Computed values

According to PET-OMat-S (machine-learned potential), rhombohedral NaN3 has a G_VRH of 7.97 GPa, a Young's modulus (Voigt–Reuss–Hill average) of 21.57 GPa, an elastic modulus C11 of 33.70 GPa, an elastic modulus C12 of 8.16 GPa, an elastic modulus C13 of 19.25 GPa and an elastic modulus C33 of 90.80 GPa.